DFT results

We ran PET-OMat-S (machine-learned potential) on Sc2In2AlN5 (#12) (remark: without LO-TO splitting) and found that its ω_max(Γ) is 608 cm⁻¹.
When a neutral Pt vacancy in Ru2Pt (Immm) (27-atom cell, Ru-rich) is calculated with DFT (PBE) (remark: doubtful: it includes the strain energy of another functional's geometry), the ΔEf is 2.10 eV.
When a Ca2SbBr(11-20) slab (#187) (film thickness 10.6 Å) is calculated with SCAN (remark: doubtful: it includes the strain energy of another functional's geometry), the surface energy is 0.15 J/m2.
When Li substituting for Hg in CdHgZn2Se2S2 (Pm) (1 in 4) is calculated with DFT (PBE) (remark: doubtful: it includes the strain energy of another functional's geometry), the energy of substitution is -1.28 eV.